Computed values

crystal & system & theory & remark & result \\
\hline
gaseous Ga(Me-amd) & Me-amd: N,N'-dimethylacetamidinato & PBE0-D3(BJ) & - & dipole moment 2.85 D; HOMO energy -5.66 eV; theoretical HOMO-LUMO gap 4.71 eV; zero-point energy 340.9 kJ/mol; standard entropy at 298 K 411 J/(mol K); harmonic wavenumber of the strongest infrared band 1590 cm-1 \\
gaseous Ta(NtBu)(NMe2)3 & name: (tert-butylimido)tris(dimethylamido)tantalum & ωB97M-V without VV10//ωB97X-D3(BJ) & - & dipole moment 1.47 D \\
gaseous Zn(C2H5)Br & - & PBE0-D3(BJ) & - & dipole moment 2.59 D; HOMO energy -7.86 eV; theoretical HOMO-LUMO gap 7.09 eV; zero-point energy 172.3 kJ/mol; standard entropy at 298 K 341 J/(mol K) \\
an isolated pair of neutral Na and Ag atoms & lowest electronic state found, positive if the Ag end is positive & scalar-relativistic r²SCAN & - & dipole moment (1.1 Å apart) -0.15 D; dipole moment (1.2 Å apart) -1.53 D; dipole moment (1.3 Å apart) -2.75 D; dipole moment (1.4 Å apart) -3.10 D; dipole moment (1.5 Å apart) -3.35 D; dipole moment (1.6 Å apart) -3.55 D \\
gaseous MoCpMe2 & name: (cyclopentadienyl)dimethylmolybdenum & ωB97M-V without VV10//ωB97X-D3(BJ) & a ground state's spin is unsure & dipole moment 3.00 D \\
isolated neutral C–Tl atom pair & positive sign corresponds to δ+ on Tl, lowest electronic state obtained & scalar-relativistic r²SCAN & - & dipole moment (0.2 Å apart) 1.06 D; dipole moment (0.25 Å apart) 2.19 D; dipole moment (0.3 Å apart) 1.21 D; dipole moment (0.35 Å apart) 0.36 D; dipole moment (0.4 Å apart) -0.37 D; dipole moment (0.45 Å apart) -0.85 D \\
gaseous ReO3(OMe) & name: methoxotrioxorhenium & ωB97M-V without VV10//ωB97X-D3(BJ) & - & dipole moment 3.96 D \\
isolated neutral Ag–Pb atom pair & positive sign corresponds to δ+ on Pb, lowest electronic state obtained & scalar-relativistic r²SCAN & - & dipole moment (0.9 Å apart) 1.52 D; dipole moment (1 Å apart) -0.04 D; dipole moment (1.1 Å apart) 1.77 D; dipole moment (1.2 Å apart) 0.44 D; dipole moment (1.3 Å apart) 0.64 D; dipole moment (1.4 Å apart) 0.48 D \\
gaseous In(SiH3) & name: (silyl)indium & ωB97M-V without VV10//ωB97X-D3(BJ) & - & dipole moment 1.85 D \\
gaseous C3F3 & name: trifluoropropargyl radical & ωB97M-V without VV10//ωB97X-D3(BJ) & - & dipole moment 0.09 D \\
gaseous Al(NEt2)3 & - & PBE0-D3(BJ) & - & dipole moment 0.24 D; HOMO energy -5.81 eV; theoretical HOMO-LUMO gap 5.57 eV; zero-point energy 1097.0 kJ/mol; standard entropy at 298 K 647 J/(mol K); harmonic wavenumber of the strongest infrared band 1204 cm-1 \\
gaseous WF4 & - & PBE0-D3(BJ) & - & dipole moment 0.00 D; HOMO energy -7.31 eV; theoretical HOMO-LUMO gap 3.95 eV; zero-point energy 23.1 kJ/mol; standard entropy at 298 K 331 J/(mol K); harmonic wavenumber of the strongest infrared band 724 cm-1 \\
gaseous InMe2I & - & PBE0-D3(BJ) & - & dipole moment 3.57 D; HOMO energy -6.95 eV; theoretical HOMO-LUMO gap 5.57 eV; zero-point energy 187.7 kJ/mol; standard entropy at 298 K 388 J/(mol K); harmonic wavenumber of the strongest infrared band 752 cm-1 \\
gaseous SiBr3Cl & - & PBE0-D3(BJ) & - & dipole moment 0.17 D; HOMO energy -8.67 eV; theoretical HOMO-LUMO gap 7.10 eV; zero-point energy 15.1 kJ/mol; standard entropy at 298 K 376 J/(mol K) \\
gaseous Nb((CH3)3CN)(N(CH3)2)2Cl & - & ωB97X-D3(BJ) & - & dipole moment 3.22 D \\
isolated neutral C–Kr atom pair & positive sign corresponds to δ+ on Kr, lowest electronic state obtained & scalar-relativistic r²SCAN & - & dipole moment (1.5 Å apart) 4.20 D; dipole moment (1.6 Å apart) 4.04 D; dipole moment (1.8 Å apart) 3.51 D; dipole moment (2 Å apart) 2.88 D; dipole moment (2.2 Å apart) 2.29 D; dipole moment (2.4 Å apart) 1.76 D \\
gaseous SeMeI & - & PBE0-D3(BJ) & - & dipole moment 1.82 D; HOMO energy -6.36 eV; theoretical HOMO-LUMO gap 3.93 eV; zero-point energy 99.6 kJ/mol; standard entropy at 298 K 321 J/(mol K); harmonic wavenumber of the strongest infrared band 1467 cm-1 \\
isolated neutral P–Ag atom pair & positive sign corresponds to δ+ on Ag, lowest electronic state obtained & scalar-relativistic r²SCAN & - & dipole moment (2 Å apart) 2.66 D; dipole moment (2.2 Å apart) 2.80 D \\
gaseous Ti(NMe2)2 & - & PBE0-D3(BJ) & - & dipole moment 0.48 D; HOMO energy -4.34 eV; theoretical HOMO-LUMO gap 3.19 eV; zero-point energy 424.3 kJ/mol; standard entropy at 298 K 429 J/(mol K); harmonic wavenumber of the strongest infrared band 3002 cm-1 \\
isolated neutral Ag–Cd atom pair & positive sign corresponds to δ+ on Cd, lowest electronic state obtained & scalar-relativistic r²SCAN & - & dipole moment (0.35 Å apart) -0.27 D; dipole moment (0.4 Å apart) -0.46 D; dipole moment (0.45 Å apart) -0.59 D; dipole moment (0.5 Å apart) -0.44 D; dipole moment (0.6 Å apart) 0.44 D; dipole moment (0.7 Å apart) 0.45 D \\
an isolated pair of neutral H and B atoms & lowest electronic state found, positive if the B end is positive & scalar-relativistic r²SCAN & - & dipole moment (0.05 Å apart) 0.00 D; dipole moment (0.07 Å apart) 0.02 D; dipole moment (0.1 Å apart) 0.07 D; dipole moment (0.125 Å apart) 0.16 D; dipole moment (0.15 Å apart) 0.29 D; dipole moment (0.2 Å apart) 0.56 D \\
gaseous MgCp(OtBu) & - & PBE0-D3(BJ) & - & dipole moment 1.30 D; HOMO energy -6.74 eV; theoretical HOMO-LUMO gap 6.17 eV; zero-point energy 548.4 kJ/mol; standard entropy at 298 K 446 J/(mol K); harmonic wavenumber of the strongest infrared band 1282 cm-1 \\
an isolated pair of neutral S and Ta atoms & lowest electronic state found, positive if the Ta end is positive & scalar-relativistic r²SCAN & - & dipole moment (0.25 Å apart) 1.83 D; dipole moment (0.3 Å apart) -0.10 D; dipole moment (0.35 Å apart) -1.30 D; dipole moment (0.4 Å apart) -3.23 D; dipole moment (0.45 Å apart) -0.46 D; dipole moment (0.5 Å apart) -0.44 D \\
gaseous Fe(C7H16N3)2(tmeda) (C7H16N3 has SMILES CC(C)[N-]N=NC(C)(C)C) & from the crystal with space group C2/c, 2 formula units per primitive cell & rev-vdW-DF2 & - & dipole moment 5.23 D; mean Fe-N bond length 2.189 Å \\
gaseous BiCl3 & - & PBE0-D3(BJ) & - & dipole moment 3.77 D; HOMO energy -8.81 eV; theoretical HOMO-LUMO gap 6.51 eV; zero-point energy 8.0 kJ/mol; standard entropy at 298 K 348 J/(mol K); harmonic wavenumber of the strongest infrared band 329 cm-1 \\
isolated neutral H–Kr atom pair & positive sign corresponds to δ+ on Kr, lowest electronic state obtained & scalar-relativistic r²SCAN & - & dipole moment (1.2 Å apart) 1.32 D; dipole moment (1.3 Å apart) 1.41 D; dipole moment (1.4 Å apart) 1.43 D; dipole moment (1.5 Å apart) 1.39 D; dipole moment (1.6 Å apart) 1.31 D; dipole moment (1.8 Å apart) 1.08 D \\
gaseous Zr(NHSiH2NHSiH2N(CH3)2)(N(CH3)2)3 & - & ωB97X-D3(BJ) & - & dipole moment 2.69 D \\
gaseous BCl2(NEt2) & name: dichloro(diethylamino)borane & ωB97M-V without VV10//ωB97X-D3(BJ) & - & dipole moment 3.21 D \\
gaseous GaCl3(SMe2) & - & PBE0-D3(BJ) & - & dipole moment 6.35 D; HOMO energy -8.48 eV; theoretical HOMO-LUMO gap 7.48 eV; zero-point energy 214.6 kJ/mol; standard entropy at 298 K 453 J/(mol K); harmonic wavenumber of the strongest infrared band 427 cm-1 \\
isolated neutral K–Sc atom pair & positive sign corresponds to δ+ on Sc, lowest electronic state obtained & scalar-relativistic r²SCAN & - & dipole moment (1.1 Å apart) 0.16 D; dipole moment (1.2 Å apart) 0.30 D; dipole moment (1.3 Å apart) -0.05 D; dipole moment (1.4 Å apart) -0.61 D; dipole moment (1.5 Å apart) -1.23 D; dipole moment (1.6 Å apart) -1.83 D \\
isolated neutral O–Ba atom pair & positive sign corresponds to δ+ on Ba, lowest electronic state obtained & scalar-relativistic r²SCAN & - & dipole moment (1.1 Å apart) 0.83 D; dipole moment (1.2 Å apart) 1.06 D; dipole moment (1.3 Å apart) 1.56 D; dipole moment (1.4 Å apart) 2.26 D; dipole moment (1.5 Å apart) 3.13 D; dipole moment (1.6 Å apart) 4.13 D \\
gaseous PhNO2 & name: nitrobenzene & ωB97M-V without VV10//ωB97X-D3(BJ) & - & dipole moment 4.52 D; mean static electronic polarizability 12.9 Å³ \\